DFT results

Ba2YInAg2S2Se4 [C2/m, monoclinic], under uniaxial strain of -0.75% in the [100] direction / DFT (r2SCAN) / hole mass (harmonic mean over directions): 0.477 m_e / energy relative to the unstrained cell: 0.252 meV/atom / uniaxial stress, positive in tension: -0.423 GPa
ZnYGaSe2Te2 [C2] / DFT (PBEsol) / hole mass (harmonic mean over directions): 0.499 m_e / shear modulus (Hill average): 19.51 GPa / Young's modulus (Hill average): 49.37 GPa / Poisson's ratio (Hill average): 0.265 / longitudinal speed of sound in a polycrystal: 3.373 km/s
lead zinc selenide Pb3Zn4Se7 [Cm, monoclinic] / DFT (r2SCAN) / hole mass (harmonic mean over directions): 0.857 m_e
Se2S [P1, triclinic], ε_biax = -3.6% in the (001) plane, all other strains zero / rev-vdW-DF2 / hole mass (harmonic mean over directions): 0.525 m_e / energy relative to the unstrained cell: 6.766 meV/atom / mean in-plane stress, positive in tension: -1.062 GPa
TiSnPt2S8 [C2/m], +0.8% uniaxial strain along [001] / DFT (PBEsol) (remark: doubtful) / hole mass (harmonic mean over directions): 0.606 m_e
calcium orthostannate [Pbam, orthorhombic], (010)-plane biaxial strain: +3% / DFT (PBEsol) / hole mass (harmonic mean over directions): 1.941 m_e / energy relative to the unstrained cell: 14.49 meV/atom / mean in-plane stress, positive in tension: 5.869 GPa
K2SrO2 [P-3m1] / WC (remark: doubtful: the gap is so narrow that the bands may be inverted) / hole mass (harmonic mean over directions): 0.664 m_e
C7H6FN3O4S2 [P1, triclinic], (001)-plane biaxial strain: +2.4% / r2SCAN+D3(BJ) (remark: doubtful) / hole mass (harmonic mean over directions): 7.217 m_e
pyrite-type SiN2, under uniaxial strain of -1.2% in the [001] direction / GFN1-xTB (tight binding) (remark: doubtful) / hole mass (harmonic mean over directions): 1.202 m_e
lead metavanadate [P-31m, trigonal] / DFT (r2SCAN) / hole mass (harmonic mean over directions): 0.596 m_e
BiS2 [C2/m] / MGGAC (remark: doubtful) / hole mass (harmonic mean over directions): 0.495 m_e
strontium yttrium fluoride SrY2F8 [P4/mmm, tetragonal] / mBEEF (remark: doubtful) / hole mass (harmonic mean over directions): 2.900 m_e